According to HSE06, as a correction to r2SCAN, a Ba$_{2}$HfO$_{4}$(001) slab (I4/mmm) has an ionisation energy by HSE06 at the most stable face of 4.51 eV and an electron affinity by HSE06 of -0.34 eV.
According to r2SCAN+rVV10, GdBi17Te17Se18S (P1) has a bulk modulus of 28 GPa.
At the r2SCAN level, RbSr4BiCu2O8 (P-1) shows a shear modulus of 31 GPa and a Young's modulus of 77 GPa.
At the r2SCAN level, Pr3Ru4Ge13 (Pm-3n) shows a volume of 19.0 Å³/atom.
At the r2SCAN level, the (111) surface of TaPt5Be (P4/mmm) shows a work function of 5.10 eV.
At the r2SCAN level, a MgHf$_{2}$TiN$_{4}$(10-11) slab (P-6m2) shows a surface energy of 2.03 J/m2.
At the r2SCAN level, Ba$_{4}$Nb$_{9}$HO$_{16}$ (Cmmm) shows a net magnetic moment of 0.00 μB/atom.
According to r2SCAN, Y$_{2}$BiO$_{2}$ (Amm2) has a density of 6.51 g/cm³, an energy above competing phases of 52 meV/atom, a cohesive energy of 6.13 eV/atom and a states at Fermi level of 0.13 per eV per atom.
According to r2SCAN, CeBiHf$_{6}$Si$_{8}$O$_{32}$ (I-4) (remark: the magnetic order is undecided) has a largest atomic moment of 0.08 μB, a magnetisation of 0.01 T and a lead of parallel spins over the best other order of 1 meV per magnetic atom.
According to r2SCAN, CsZr$_{12}$Sb$_{8}$N$_{8}$ (R-3m) has a formation energy of -1.26 eV/atom.
At the HSE06 level, InSiSe3 (P-31m) shows a calculated band gap of 1.64 eV.
According to r2SCAN, Mn$_{2}$Fe$_{3}$Si$_{5}$ (P4/mnc) (remark: the magnetic order is undecided) has a net magnetic moment of 0.10 μB/atom.
According to r2SCAN+rVV10, CsTi$_{21}$AlSn$_{6}$Bi$_{4}$ (Amm2) has a volume of 21.1 Å³/atom.
According to r2SCAN, Cu$_{5}$Si (P-62m) has a shear modulus of 46 GPa and a Young's modulus of 127 GPa.
According to HSE06, LiGa$_{3}$O$_{2}$N$_{2}$ (Pmc2$_{1}$) has a formation energy of -1.33 eV/atom.
At the r2SCAN level, a HfPt$_{2}$(211) slab (Fm-3m) (remark: perhaps lowered by a distortion) shows a surface energy of 1.23 J/m2.